{"formula": "Mo Σ17(334) GB with interstitial S at site 3", "xc": "LDA (CP2K, on a learned potential's structure)", "specific resistance [fΩ m²]": 0.8706}
{"formula": "(20-21) Ru GB with S solute in interstitial void 3", "xc": "LDA (CP2K, unrelaxed, minimal basis)", "specific resistance [fΩ m²]": 0.3936}